First-principles data

r2SCAN with HSE06 band edges gives ScRu on α-Ga2O3(0001) (remark: this method failed its lab check) an n-type barrier height of -0.19 eV and a p-type barrier height of 4.81 eV.
r2SCAN+rVV10 predicts that TaSb2(10-1) deposited on SrS2(100) (remark: this method failed a lab check: work of separation) has a work of separation W_sep of 0.68 J m-2.
HSE06 with spin–orbit coupling predicts that the InGaN (In content 12.5%)/InAlN (In content 12.5%) interface grown on GaN(0001) (remark: this method failed a lab check: barrier for holes) has a VBO (In0.125Ga0.875N − In0.125Al0.875N) of 0.605 eV.
r2SCAN+rVV10 gives Pnma GeSe(001) on Fm-3m PoO2(110) a work of separation W_sep of 0.18 J m-2, a shortest nearest-neighbour distance across the interface of 1.74 Å and an interface dipole of 0.36 eV.
r2SCAN meta-GGA predicts that Cu on AlSb(110) has an interfacial energy γ of 0.86 J m-2.
r2SCAN+rVV10 with HSE06 band edges gives the BeF2(10-10)/BaSi2O5(100) heterojunction a VBO (BeF2 − BaSi2O5) of -3.07 eV and a CBO (BeF2 − BaSi2O5) of 1.31 eV.
r2SCAN meta-GGA predicts that a crystalline Ru3Be gate electrode on a-HfSiO4 (remark: a learned potential made the glass) has a workfunction of the detached gate metal of 4.843 eV and an unrelaxed W_sep of 1.385 J m-2.
HSE06 with spin–orbit coupling predicts that the InGaP (In content 75%)/AlAsSb (Sb content 43.75%) interface grown on GaP0.375Sb0.625(001) has a CBO (AlAs0.5625Sb0.4375 − In0.75Ga0.25P) of 0.508 eV, a VBO (In0.75Ga0.25P − AlAs0.5625Sb0.4375) of -0.355 eV, a computed bandgap of In0.75Ga0.25P of 1.401 eV and a computed bandgap of AlAs0.5625Sb0.4375 of 1.554 eV.